transition-state theory on optB88-vdW//r2SCAN+rVV10 run on pristine W(110), reaction MoCl5 → MoCl4* + Cl* at a full inhibitor layer of tris(dimethylamino)(methyl)silane (bound by SiMe(NMe2)3 → SiC5H15N2* + C2H6N*; 1.3 per nm²), less one molecule per cell,, 10 Pa gas pressure, 1.48 nm² cell (remark: not checked against measurements; other bonds change too; with estimated vibrations) finished: log10(k_rev/s⁻¹) at 400 °C = 7.6
transition-state theory on ωB97M-V//r2SCAN+rVV10 run on adsorbate-free amorphous HfO2, reaction Hf(NEtMe)4 → Hf(NEtMe)3* + NEtMe* (Hf(NEtMe)4 = tetrakis(ethylmethylamido)hafnium), 10 Pa gas pressure, 1.19 nm² cell (remark: r2SCAN+rVV10 missed its lab check on sticking probabilities; crowded by its periodic images; one patch of a glass that a learned potential made) finished: log10(k_rev/s⁻¹) at 250 °C = 0.2, log10 of the reaction probability at 250 °C = 0.0
transition-state theory on rev-vdW-DF2//r2SCAN+rVV10 run on bare TiN(100) slab, reaction RuO4 → RuO2* + O* + O* (in which further bonds part too), 10 Pa gas pressure, 1.16 nm² cell (remark: this method missed its lab check on sticking probabilities; a higher saddle may lie on the way; a structure isn't fully relaxed; other bonds change too) finished: log10(k_rev/s⁻¹) at 250 °C = 4.5
transition-state theory on r2SCAN+rVV10 run on bare Mo(110), reaction MoCl5 → MoCl5* (between the inhibitors) at a full inhibitor layer of 1-octanethiol (bound by OctSH → C8H17S* + ½ H2; 5.9 per nm²), less one molecule per cell,, 1.54 nm² cell, gas at 10 Pa (remark: not checked against measurements; each molecule is taken to wait as the bound ion; from a constrained structure, not a true saddle; the inhibitors move aside, over an unknown barrier; the reference layer relaxed to a lower form; the top may be a constrained point on the way into the layer; with estimated vibrations) finished: log10(k_rev/s⁻¹) at 400 °C = -15.1, log10 of the reaction probability at 400 °C = -2.1
transition-state theory on optB88-vdW//r2SCAN+rVV10 run on pristine Ru(0001), reaction [C4H10O3P]H* + Hf(NEtMe)4 → [C4H10O3P]Hf(NEtMe)3* + HNEtMe (Hf(NEtMe)4 = tetrakis(ethylmethylamido)hafnium) at a full inhibitor layer of butylphosphonic acid (bound by BuPO3H2 → PC4H10O3* + ½ H2; 5.7 per nm²), less one molecule per cell,, 10 Pa gas pressure, 1.57 nm² cell (remark: not checked against measurements; a chelated product may be lower; a higher saddle may lie on the way; a product has no bond to the surface, and might desorb; from a constrained structure, not a true saddle; the reference layer relaxed to a lower form; with estimated vibrations) finished: log10(k_rev/s⁻¹) at 250 °C = -15.1
transition-state theory on HSE06-D3(BJ)//r2SCAN+rVV10 run on amorphous Al2O3 with 7.2 OH per nm², reaction OH* + benzotriazole → C6H4N3* + H2O, 1.11 nm² cell, gas at 10 Pa (remark: r2SCAN+rVV10 missed its lab check on sticking probabilities; a higher saddle may lie on the way; one patch of a glass that a learned potential made; other bonds change too; the slab has a lower form) finished: log10(k_rev/s⁻¹) at 250 °C = 12.8, log10 of the reaction probability at 250 °C = 0.0
transition-state theory on rev-vdW-DF2//r2SCAN+rVV10 run on pristine Cu(111), reaction HfCp(NMe2)3 → C11H22HfN3* + H* (by C-H scission; HfCp(NMe2)3 = (cyclopentadienyl)tris(dimethylamido)hafnium) at a full inhibitor layer of acetylacetone (enol) (bound by Hacac → C5H7O2* + ½ H2; 2.7 per nm²), 10 Pa gas pressure, 1.48 nm² cell (remark: not checked against measurements; a product has no bond to the surface, and might desorb; the inhibitors move aside, over an unknown barrier; with estimated vibrations) finished: log10(k_rev/s⁻¹) at 250 °C = 9.3